Computed values

With PBE0-D3(BJ)/SMD//B3LYP-D4 with no outer waters, we obtain for the aqueous conversion of [Ta(O2)2(OH)(H2O)3] (distorted dodecahedral, singlet, ligand bound by 4 O) to [Ta(HO2)(O2)(OH)2(H2O)] (pentagonal bipyramidal, singlet, ligand bound by 3 O and 1 OH, protonated at coordinated O) (balanced by liquid water; ligand, in any protonation state: peroxide) (remark: not checked against measurements) a change in standard Gibbs free energy at 25 °C of -4.1 kJ/mol.